DFT results

Crystal  System  Method  Remark  Result
bare ruthenium(0001)  tricarbonyl(2,3-dimethylbutadiene)ruthenium adsorbed on a full inhibitor layer of butylphosphonic acid (bound by BuPO3H2 → PC4H10O3* + ½ H2; 5.7 per nm²), 1.57 nm² cell  transition-state theory on r²SCAN+rVV10  not checked against measurements; the reference layer relaxed to a lower form; with estimated vibrations  common logarithm of k_des in s⁻¹ for the molecularly adsorbed species leaving intact at 150 °C 12.6
amorphous Si3N4 with 4.3 NH2 and 4.3 NH per 100 Å² of surface  tetrakis(dimethylamido)hafnium adsorbed on a full inhibitor layer of HCOOH (bound by HCOOH + NH2* → CHO2* + NH3; 4.3 per nm²), less one molecule per cell,, 1.16 nm² cell  transition-state theory on rev-vdW-DF2//r²SCAN+rVV10  not checked against measurements; one patch of a glass that a learned potential made; the slab has a lower form; with estimated vibrations  common logarithm of k_des in s⁻¹ for the molecularly adsorbed species leaving intact at 150 °C 12.0
amorphous Al2O3 with 7.2 OH per nm²  tetrakis(dimethylamido)hafnium adsorbed on a full inhibitor layer of (dimethylamino)trimethylsilane (bound by SiMe3(NMe2) + H* → SiC3H9* + C2H7N; 2.7 per nm²), 1.11 nm² cell  transition-state theory on rev-vdW-DF2//r²SCAN+rVV10  not checked against measurements; one patch of a glass that a learned potential made; the slab has a lower form; with estimated vibrations  common logarithm of k_des in s⁻¹ for the molecularly adsorbed species leaving intact at 150 °C 12.2
amorphous SiO2 with 4.1 OH per nm²  MoO2Br2 adsorbed on a full inhibitor layer of (dimethylamino)trimethylsilane (bound by SiMe3(NMe2) + H* → SiC3H9* + C2H7N; 2.8 per nm²), 1.45 nm² cell  transition-state theory on HSE06-D3(BJ)//r²SCAN+rVV10  not checked against measurements; one patch of a glass that a learned potential made; the slab has a lower form; with estimated vibrations  common logarithm of k_des in s⁻¹ for the molecularly adsorbed species leaving intact at 250 °C 12.2
bare W(110)  HfCl4 adsorbed on a full inhibitor layer of 2,2,6,6-tetramethyl-3,5-heptanedione (enol) (bound by Hthd → C11H19O2* + ½ H2; 1.3 per nm²), 1.48 nm² cell  transition-state theory on rev-vdW-DF2//r²SCAN+rVV10  not checked against measurements; it binds more strongly between the inhibitors; rates may be too high at low temperature; with estimated vibrations  common logarithm of k_des in s⁻¹ for the molecularly adsorbed species leaving intact at 150 °C 12.3
bare platinum(111)  tricarbonyl(trimethylenemethane)ruthenium adsorbed on a full inhibitor layer of (dimethylamino)trimethylsilane (bound by SiMe3(NMe2) → SiC5H14N* + ½ H2; 1.8 per nm²), 1.67 nm² cell  transition-state theory on r²SCAN+rVV10  not checked against measurements; it binds more strongly between the inhibitors; rates may be too high at low temperature; with estimated vibrations  common logarithm of k_des in s⁻¹ for the molecularly adsorbed species leaving intact at 150 °C 12.4
Si(100)-(2×1), with one H on each dimer atom  acetylacetone (enol) adsorbed, 1.18 nm² cell  transition-state theory on optB88-vdW//r²SCAN+rVV10  not checked against measurements  common logarithm of k_des in s⁻¹ for the molecularly adsorbed species leaving intact at 150 °C 12.1; common logarithm of k_des in s⁻¹ for the molecularly adsorbed species leaving intact at 250 °C 13.0
amorphous Ta2O5 surface bearing 4.7 OH groups per nm²  MoCl5 adsorbed on a full inhibitor layer of (dimethylamino)trimethylsilane (bound by SiMe3(NMe2) + H* → SiC3H9* + C2H7N; 3.9 per nm²), less one molecule per cell,, 1.27 nm² cell  transition-state theory on r²SCAN+rVV10  not checked against measurements; one patch of a glass that a learned potential made; the slab has a lower form; with estimated vibrations  common logarithm of k_des in s⁻¹ for the molecularly adsorbed species leaving intact at 250 °C 12.9
bare Mo(110)  bis(tert-butylimido)bis(dimethylamido)molybdenum adsorbed on a full inhibitor layer of butanal (bound by butanal → C4H7O* + ½ H2; 5.9 per nm²), less one molecule per cell,, 1.54 nm² cell  transition-state theory on r²SCAN+rVV10  not checked against measurements; with estimated vibrations  common logarithm of k_des in s⁻¹ for the molecularly adsorbed species leaving intact at 150 °C 12.3
amorphous HfO2 surface bearing 6.7 OH groups per nm²  full inhibitor layer of diethyl disulfide (bound by Et2S2 → Et2S2*), 1.19 nm² cell, 0.8 molecules per nm²  transition-state theory on ωB97M-V//r²SCAN+rVV10  r2SCAN+rVV10 missed its lab check on layers' densities and losses; one more molecule would fit; one patch of a glass that a learned potential made; this layer may not form  common logarithm of k_des in s⁻¹ for the molecularly adsorbed species leaving intact at 150 °C 2.7; common logarithm of k_des in s⁻¹ for the molecularly adsorbed species leaving intact at 250 °C 5.5; common logarithm of k_des in s⁻¹ for the molecularly adsorbed species leaving intact at 350 °C 7.4; common logarithm of k_des in s⁻¹ for the molecularly adsorbed species leaving intact at 450 °C 8.7
bare TiN(100)  tricarbonyl(trimethylenemethane)ruthenium adsorbed on a full inhibitor layer of 3-hexyne (bound by hexyne → C6H9* + ½ H2; 2.8 per nm²), 1.78 nm² cell  transition-state theory on r²SCAN+rVV10  not checked against measurements; its electronic state is in doubt; with estimated vibrations  common logarithm of k_des in s⁻¹ for the molecularly adsorbed species leaving intact at 150 °C 12.1
bare copper(111)  methoxo(methyl)bis(methylcyclopentadienyl)hafnium adsorbed on a full inhibitor layer of aniline (bound by aniline → C6H6N* + ½ H2; 5.4 per nm²), less one molecule per cell,, 1.48 nm² cell  transition-state theory on r²SCAN+rVV10  not checked against measurements; with estimated vibrations  common logarithm of k_des in s⁻¹ for the molecularly adsorbed species leaving intact at 150 °C 12.7
amorphous MoO3 with 4.1 OH per nm² (a model of molybdenum's native oxide)  tricarbonyl(trimethylenemethane)ruthenium adsorbed on a full inhibitor layer of acetic acid (bound by AcOH + OH* → C2H3O2* + H2O; 4.1 per nm²), less one molecule per cell,, 1.46 nm² cell  transition-state theory on r²SCAN+rVV10  not checked against measurements; a structure isn't fully relaxed; one patch of a glass that a learned potential made; the reference layer relaxed to a lower form; with estimated vibrations  common logarithm of k_des in s⁻¹ for the molecularly adsorbed species leaving intact at 150 °C 12.0
hydroxylated m-ZrO2(-111) with 4.5 × 10¹⁴ bridging OH/cm²  tetrakis(dimethylamido)zirconium adsorbed on a full inhibitor layer of (dimethylamino)trimethylsilane (bound by SiMe3(NMe2) + H* → SiC3H9* + C2H7N; 3.0 per nm²), 1.33 nm² cell  transition-state theory on HSE06-D3(BJ)//r²SCAN+rVV10  not checked against measurements; with estimated vibrations  common logarithm of k_des in s⁻¹ for the molecularly adsorbed species leaving intact at 150 °C 10.8; common logarithm of k_des in s⁻¹ for the molecularly adsorbed species leaving intact at 250 °C 12.4